Simulation summary

According to r2SCAN, interstitial Ta at the 90° Shockley partial in Si (Fd-3m, No. 227) (Burgers vector 1/6⟨112⟩, line along ⟨110⟩, glide plane (111), core structure: glide set, with the single-period reconstruction, one defect per 15.4 Å of line) has a distance from Ta to its nearest atom (in the bulk, charge 0) of 2.45 Å, a Löwdin charge of Ta (in the bulk, charge 0) of 0.03 e, a Hirshfeld moment of Ta (in the bulk, charge 0) of 0.33 μB and a relaxation volume (in the bulk, charge 0) of 6.5 Å³.